Calculated properties

When LiThRhSn intermetallic (F-43m) is calculated with HSE06 hybrid DFT, the calculated electronic band gap is 1.10 eV.

When the calcium chromium fluoride Ca2CrF6 (Pmma) is calculated with r²SCAN+U, the largest atom-resolved magnetic moment is 2.81 μB, the magnetization is 0.00 T and the min(E_non-FM) − E_FM is -381 meV per magnetic atom.

We ran r2SCAN meta-GGA on MgAuGa2 intermetallic (P6_3mc) and found that its average volume per atom is 18.5 Å³ per atom.

We ran GGA-PBE on Co2Rh4ZnGa (R-3m) and found that its largest atom-resolved magnetic moment is 2.11 μB, its magnetization is 0.72 T, its magnitude of the spin polarisation of the Fermi-level density of states is 84 % and its min(E_non-FM) − E_FM is 34 meV per magnetic atom.